Calculated properties

We ran transition-state theory on r²SCAN+rVV10 on H2 adsorbed on O-Ru(EtCp)*-modified a-SiO<sub>2</sub> (4.1 OH per square nanometre), the chemisorbed product of O-H* + Ru(EtCp)(NC4H4) → O-Ru(EtCp)* + pyrrole (1.45 nm² cell, gas at 10 Pa) (remark: not checked against measurements; one patch of a glass that a learned potential made; the precursor's own reaction is doubtful; the slab has a lower form) and found that its lg θ<sub>eq</sub> for molecular adsorption at 250 °C, with no reactions considered is -6.5.